{"compound": "Tl2GeSe3", "space_group": "P-1", "method": "r2SCAN meta-GGA", "crystal density [g/cc]": 6.52, "energy relative to competing phases [meV per atom]": -2, "atomisation energy per atom [eV per atom]": 3.05, "measured": "density 6.81 g/cm³ (triclinic, X-ray density)"}
{"compound": "Th₃Ni₃Ge₄(321)", "space_group": "No. 220", "system": "no spin", "method": "r2SCAN meta-GGA", "surface formation energy [J m⁻²]": 1.32}